| compound | symmetry | system | method | result |
|---|---|---|---|---|
| Rb3Sb2Cl9 | P-3m1 | S at the Cl position | r²SCAN+rVV10, against HSE06's band edges | deepest defect level measured from the nearest band edge 0.59 eV; defect donor level below the conduction band edge 2.40 eV; dopant acceptor ionisation energy (E_a − E_v) 0.59 eV |
| K4GeO4 | P-1 | N on O's site | r²SCAN, against HSE06's band edges | deepest defect level measured from the nearest band edge 1.48 eV; defect donor level below the conduction band edge 3.44 eV; dopant acceptor ionisation energy (E_a − E_v) 3.06 eV |
| AgMg2InTe4 | Pmn2_1 | H at an interstitial site | r²SCAN, against HSE06's band edges | deepest defect level measured from the nearest band edge 0.86 eV; defect donor level below the conduction band edge 0.86 eV; acceptor charge transition level referenced to the VBM 1.16 eV |
| α-LaS2 | P2_1/c | H at an interstitial site | r²SCAN, against HSE06's band edges | deepest defect level measured from the nearest band edge 0.29 eV; defect donor level below the conduction band edge 0.29 eV; acceptor level of interstitial hydrogen above the valence-band maximum 1.04 eV |